First-principles data

Calculations on TiBr4 adsorbed on N/Ti-terminated TiN(100) with RPBE//rev-vdW-DF2 (remark: the same calculation in rev-vdW-DF2 missed its lab check) yield an adsorption energy (negative values indicate binding) of -1.94 eV and a formation energy relative to Ti(s), HBr(g) and H2(g) of -6.70 eV.
Calculations on SiF4 on an unpassivated Ge(100) wafer surface, p(2×2) with buckled dimers (molecularly adsorbed at 0.78 per nm²) with ωB97M-V//r2SCAN+rVV10 (remark: the same calculation in r2SCAN+rVV10 missed its lab check) yield an E_ads (negative for stable adsorption) of -0.33 eV.